We ran r2SCAN on Sc4MgRh3 (space group P4/mmm) and found that its spectral reflectance R(λ) at 450 nm is 38 %, its spectral reflectance R(λ) at 550 nm is 34 %, its spectral reflectance R(λ) at 633 nm is 43 % and its spectral reflectance R(λ) at 650 nm is 46 %.
We ran r2SCAN on La2CuSi3 (space group Fmmm) and found that its spectral reflectance R(λ) at 450 nm is 43 %, its spectral reflectance R(λ) at 550 nm is 44 %, its spectral reflectance R(λ) at 633 nm is 49 % and its spectral reflectance R(λ) at 650 nm is 51 %.
We ran r2SCAN on YRh2Si2 (space group I4/mmm) and found that its spectral reflectance R(λ) at 450 nm is 39 %, its spectral reflectance R(λ) at 550 nm is 55 %, its spectral reflectance R(λ) at 633 nm is 56 % and its spectral reflectance R(λ) at 650 nm is 57 %.
When MgNiIr (space group Imma) is calculated with r2SCAN, the spectral reflectance R(λ) at 450 nm is 63 %, the spectral reflectance R(λ) at 550 nm is 68 %, the spectral reflectance R(λ) at 633 nm is 68 % and the spectral reflectance R(λ) at 650 nm is 68 %.
When URh5Zn2 (space group I4/mmm) is calculated with r2SCAN, the spectral reflectance R(λ) at 450 nm is 61 %, the spectral reflectance R(λ) at 550 nm is 60 %, the spectral reflectance R(λ) at 633 nm is 59 % and the spectral reflectance R(λ) at 650 nm is 59 %.
When Mg5Pt4Cu (space group P4/mmm) is calculated with r2SCAN, the spectral reflectance R(λ) at 450 nm is 63 %, the spectral reflectance R(λ) at 550 nm is 68 %, the spectral reflectance R(λ) at 633 nm is 70 % and the spectral reflectance R(λ) at 650 nm is 70 %.
We ran r2SCAN on ErAu (space group Cmcm) and found that its spectral reflectance R(λ) at 450 nm is 58 %, its spectral reflectance R(λ) at 550 nm is 61 %, its spectral reflectance R(λ) at 633 nm is 65 % and its spectral reflectance R(λ) at 650 nm is 65 %.
We ran r2SCAN on Ti2C (space group Fd-3m) and found that its spectral reflectance R(λ) at 450 nm is 34 %, its spectral reflectance R(λ) at 550 nm is 51 %, its spectral reflectance R(λ) at 633 nm is 57 % and its spectral reflectance R(λ) at 650 nm is 57 %.
When FeRh3Zn2 (space group P4/mmm) is calculated with r2SCAN, the spectral reflectance R(λ) at 450 nm is 58 %, the spectral reflectance R(λ) at 550 nm is 56 %, the spectral reflectance R(λ) at 633 nm is 56 % and the spectral reflectance R(λ) at 650 nm is 57 %.
We ran r2SCAN on PaP (space group Fm-3m) and found that its spectral reflectance R(λ) at 450 nm is 32 %, its spectral reflectance R(λ) at 550 nm is 24 %, its spectral reflectance R(λ) at 633 nm is 29 % and its spectral reflectance R(λ) at 650 nm is 32 %.
When Hf4Pd (space group I4/mmm) is calculated with r2SCAN, the spectral reflectance R(λ) at 450 nm is 44 %, the spectral reflectance R(λ) at 550 nm is 59 %, the spectral reflectance R(λ) at 633 nm is 56 % and the spectral reflectance R(λ) at 650 nm is 57 %.
When Y2PtTe (space group R-3m) is calculated with r2SCAN+rVV10, the spectral reflectance R(λ) at 450 nm is 30 %, the spectral reflectance R(λ) at 550 nm is 21 %, the spectral reflectance R(λ) at 633 nm is 37 % and the spectral reflectance R(λ) at 650 nm is 40 %.
We ran r2SCAN on Pd5Al (space group P-62m) and found that its spectral reflectance R(λ) at 450 nm is 58 %, its spectral reflectance R(λ) at 550 nm is 61 %, its spectral reflectance R(λ) at 633 nm is 63 % and its spectral reflectance R(λ) at 650 nm is 64 %.
When SrSn3Sb4 (space group Pnma) is calculated with r2SCAN+rVV10, the spectral reflectance R(λ) at 450 nm is 56 %, the spectral reflectance R(λ) at 550 nm is 53 %, the spectral reflectance R(λ) at 633 nm is 51 % and the spectral reflectance R(λ) at 650 nm is 51 %.
We ran r2SCAN on Pt2AuZn6 (space group Immm) and found that its spectral reflectance R(λ) at 450 nm is 66 %, its spectral reflectance R(λ) at 550 nm is 75 %, its spectral reflectance R(λ) at 633 nm is 76 % and its spectral reflectance R(λ) at 650 nm is 76 %.
We ran r2SCAN on Sr2Pt3Sn4Ge (space group P-4m2) and found that its spectral reflectance R(λ) at 450 nm is 46 %, its spectral reflectance R(λ) at 550 nm is 55 %, its spectral reflectance R(λ) at 633 nm is 59 % and its spectral reflectance R(λ) at 650 nm is 60 %.
When Ca2Zn3Ga2 (space group C2/m) is calculated with r2SCAN, the spectral reflectance R(λ) at 450 nm is 60 %, the spectral reflectance R(λ) at 550 nm is 64 %, the spectral reflectance R(λ) at 633 nm is 65 % and the spectral reflectance R(λ) at 650 nm is 65 %.
We ran r2SCAN on ScCu2Zn2Ga2 (space group C2/m) and found that its spectral reflectance R(λ) at 450 nm is 55 %, its spectral reflectance R(λ) at 550 nm is 57 %, its spectral reflectance R(λ) at 633 nm is 59 % and its spectral reflectance R(λ) at 650 nm is 59 %.
We ran r2SCAN on Cu4Si (space group I4/m) and found that its spectral reflectance R(λ) at 450 nm is 52 %, its spectral reflectance R(λ) at 550 nm is 48 %, its spectral reflectance R(λ) at 633 nm is 69 % and its spectral reflectance R(λ) at 650 nm is 74 %.
We ran r2SCAN on CaAu2Zn9 (space group I41/amd) and found that its spectral reflectance R(λ) at 450 nm is 68 %, its spectral reflectance R(λ) at 550 nm is 67 %, its spectral reflectance R(λ) at 633 nm is 69 % and its spectral reflectance R(λ) at 650 nm is 70 %.
When Ba2Pt4InSn3 (space group P-4m2) is calculated with r2SCAN, the spectral reflectance R(λ) at 450 nm is 41 %, the spectral reflectance R(λ) at 550 nm is 63 %, the spectral reflectance R(λ) at 633 nm is 64 % and the spectral reflectance R(λ) at 650 nm is 64 %.
When Mg8PdBi2 (space group C2/m) is calculated with r2SCAN, the spectral reflectance R(λ) at 450 nm is 63 %, the spectral reflectance R(λ) at 550 nm is 58 %, the spectral reflectance R(λ) at 633 nm is 55 % and the spectral reflectance R(λ) at 650 nm is 55 %.
When YSc2P3 (space group P-3m1) is calculated with r2SCAN, the spectral reflectance R(λ) at 450 nm is 38 %, the spectral reflectance R(λ) at 550 nm is 39 %, the spectral reflectance R(λ) at 633 nm is 40 % and the spectral reflectance R(λ) at 650 nm is 40 %.
We ran r2SCAN on La2Ni2Pd (space group P4/mbm) and found that its spectral reflectance R(λ) at 450 nm is 53 %, its spectral reflectance R(λ) at 550 nm is 56 %, its spectral reflectance R(λ) at 633 nm is 56 % and its spectral reflectance R(λ) at 650 nm is 57 %.